DFT results

With dielectric-dependent range-separated hybrid r2SCAN, we obtain for Cr adatom on free-standing monolayer 2H-MoSe2 a most stable charge with Fermi level in mid gap of 1 e, a highest stable charge of 1 e and a lowest stable charge of 0.00 e.
Calculations on Re_Mo–H_ad complex in free-standing monolayer 2H-MoS2 with rev-vdW-DF2 yield a most stable charge with Fermi level in mid gap of 0.00 e.
With HSE06, we obtain for in-plane N_Se + V_Se pair in a suspended 2H-WSe2 monolayer a most stable charge with Fermi level in mid gap of -1 e, a highest stable charge of 0.00 e and a lowest stable charge of -1 e.